Computed values

Q: What does LAK give for V$_{3}$CN$_{2}$ (Amm2)?
A: The D(E) averaged from about 0.2 eV below to about 0.2 eV above E$_{F}$ is 0.251 states/eV per atom.